an isolated pair of neutral Be and Cd atoms, lowest electronic state found, positive if the Cd end is positive by scalar-relativistic r²SCAN → dipole moment function μ(R) at R = 0.125 Å -0.66 D, dipole moment function μ(R) at R = 0.15 Å -0.71 D, dipole moment function μ(R) at R = 0.2 Å -0.55 D, dipole moment function μ(R) at R = 0.25 Å -0.40 D, dipole moment function μ(R) at R = 0.3 Å -0.48 D, dipole moment function μ(R) at R = 0.35 Å -0.68 D
gaseous AsHMe2, name: dimethylarsine by ωB97M-V without VV10//ωB97X-D3(BJ) → μ_tot 0.92 D
gaseous InCl3(NH3) by PBE0-D3(BJ) → molecular dipole 5.83 D, HOMO energy, E_HOMO -8.74 eV, calculated HOMO-LUMO separation 6.93 eV, zero-point vibrational correction 109.9 kJ mol⁻¹, entropy at 298 K and standard pressure 397 J/(mol K), ω of the strongest IR band (harmonic) 1205 cm-1
gaseous Pt(SiH3)2(CH3)2(cod), cod: 1,5-cyclooctadiene by ωB97X-D3(BJ) → μ_tot 4.79 D
neutral Au atom interacting with a neutral Hg atom in vacuum, lowest-lying state found, taken as positive with the positive pole at Hg by scalar-relativistic r²SCAN → dipole moment function μ(R) at R = 1.6 Å 0.40 D, dipole moment function μ(R) at R = 1.8 Å 0.61 D, dipole moment function μ(R) at R = 2 Å 0.79 D, dipole moment function μ(R) at R = 2.2 Å 0.96 D, dipole moment function μ(R) at R = 2.4 Å 1.10 D, dipole moment function μ(R) at R = 2.6 Å 1.20 D
gaseous Pt(HCOO)Cl(CO)2 by ωB97X-D3(BJ) → μ_tot 2.50 D
gaseous SiCl2(CH2CH2CH3)(cyclo[NSiH2NHSiH2]) by ωB97X-D3(BJ) → μ_tot 2.85 D
neutral C atom interacting with a neutral Ni atom in vacuum, lowest-lying state found, taken as positive with the positive pole at Ni by scalar-relativistic r²SCAN → dipole moment function μ(R) at R = 0.1 Å -1.81 D, dipole moment function μ(R) at R = 0.125 Å -1.43 D, dipole moment function μ(R) at R = 0.15 Å -1.04 D, dipole moment function μ(R) at R = 0.2 Å -0.75 D, dipole moment function μ(R) at R = 0.25 Å -0.98 D, dipole moment function μ(R) at R = 0.3 Å -1.38 D